{"formula": "germanium-I", "case": "substitutional tellurium dopant", "xc": "hybrid DFT (HSE06)", "remark": "further charges may be stable", "zero-phonon line for hole capture in charge state +1 [eV]": 0.51, "relaxation energy for hole capture in charge state +1 [eV]": 0.15, "avg. phonon energy (h⁺ capture at q = +1) [meV]": 26, "luminescence band maximum for radiative capture of a hole by the defect with charge +1 [eV]": 0.37, "emission bandwidth at 300 K for hole capture by a center of charge +1 [eV]": 0.21}
{"formula": "LaSrSi2", "sg": "Cmcm, #63", "xc": "DFT (r2SCAN)", "absolute value of the nuclear quadrupole coupling constant of lanthanum [MHz]": 58.5, "highest pure quadrupole resonance frequency of lanthanum [MHz]": 12.5}
{"formula": "AuRb5Sb2", "sg": "R-3m, #166", "xc": "r²SCAN+rVV10", "Au-site Vzz [×10²¹ V/m²]": -50.9, "EFG asymmetry parameter η at the Au site": 0.00, "absolute value of the nuclear quadrupole coupling constant of gold [MHz]": 673, "highest pure quadrupole resonance frequency of gold [MHz]": 336}
{"formula": "Ba0.75Sr2.25GeO", "sg": "Pnma, #62", "case": "statistically disordered mixed crystal", "xc": "hybrid DFT (HSE06)", "computed VBM–CBM gap [eV]": 0.62}
{"formula": "Ca2PdO4", "sg": "Pbam", "case": "V on Pd's site, in equilibrium with the phases into which the crystal would decompose", "xc": "r²SCAN with HSE06 band edges", "remark": "further charges may be stable", "formation energy E_f of the defect with charge +1 for a Fermi level at the top of the valence band [eV]": 0.19, "formation energy E_f of the defect with charge 0 for a Fermi level at the top of the valence band [eV]": 1.59}
{"formula": "IrHoGe2", "sg": "Immm, #71", "case": "iridium-193 Mössbauer spectra", "xc": "DFT (r2SCAN)", "Mössbauer quadrupole splitting of iridium [mm/s]": -2.52, "Ir-site Vzz [×10²¹ V/m²]": -15.1, "EFG asymmetry parameter η at the Ir site": 0.72}
{"formula": "EuAu", "sg": "Pnma", "case": "197Au Mössbauer spectrum", "xc": "DFT (r2SCAN)", "Mössbauer quadrupole splitting of gold [mm/s]": 1.48, "Au-site Vzz [×10²¹ V/m²]": 12.8, "EFG asymmetry parameter η at the Au site": 0.74}
{"formula": "ZnMg2P2", "sg": "P3m1, #156", "case": "native magnesium interstitial", "xc": "r²SCAN with HSE06 band edges", "remark": "further charges may be stable", "zero-phonon line for hole capture in charge state 0 [eV]": 1.10, "relaxation energy for hole capture in charge state 0 [eV]": 0.32, "avg. phonon energy (h⁺ capture at q = 0) [meV]": 25, "luminescence band maximum for radiative capture of a hole by the defect with charge 0 [eV]": 0.78, "emission bandwidth at 300 K for hole capture by a center of charge 0 [eV]": 0.31}
{"formula": "MoTiAgO6", "sg": "P1, #1", "xc": "r²SCAN shifted to the HSE06 gap", "α at 589 nm (direct transitions only) [per μm]": 56}
{"formula": "La4Cu3Si", "sg": "Pmm2", "xc": "DFT (r2SCAN)", "Si-site Vzz [×10²¹ V/m²]": -1.26, "EFG asymmetry parameter η at the Si site": 0.54}
{"formula": "Ga2Ir2TaTiLi2", "sg": "P-4m2, #115", "xc": "DFT (r2SCAN)", "highest pure quadrupole resonance frequency of iridium [MHz]": 41.1}
{"formula": "IrCoMnNb", "sg": "Pmmm, #47", "xc": "DFT (r2SCAN)", "EFG asymmetry parameter η at the Co site": 0.21}
{"formula": "V4FeO12", "sg": "P1, #1", "xc": "r²SCAN+U shifted to the HSE06 gap", "computed absorption onset relative to the band gap [eV]": 0.12, "photon energy at which the direct absorption coefficient reaches 10 μm⁻¹ [eV]": 4.24, "maximum theoretical PV efficiency for a 0.5-micrometer-thick absorber (direct absorption only) [%]": 7.9}
{"formula": "IrPdTeO6", "sg": "P-31c, #163", "case": "neutral iridium vacancy defect, at the Ir-rich extreme", "xc": "DFT (r2SCAN)", "remark": "ends as Pd on Ir's site beside a vacancy of Pd", "total magnetic moment change ΔM [Bohr magnetons]": -3}
{"formula": "Sn3MgCu2S8", "sg": "R-3m, #166", "xc": "HSE06 + spin-orbit coupling", "intrinsic σ/τ along the a axis at 900 K [×10¹⁸ per Ω m s]": 0.0031, "undoped electrical conductivity over relaxation time along the c axis at 900 K [×10¹⁸ per Ω m s]": 0.0028}
{"formula": "Li3MnCr2Se6", "sg": "C2/m", "xc": "r²SCAN + spin-orbit coupling", "mL(Mn) with the spin axis along [0.29 0 1] [Bohr magnetons]": 0.022, "mL(Cr) with the spin axis along [0.29 0 1] [Bohr magnetons]": 0.003, "mL(Mn) with the spin axis along [1 0 0.04] [Bohr magnetons]": 0.019, "mL(Cr) with the spin axis along [1 0 0.04] [Bohr magnetons]": -0.001}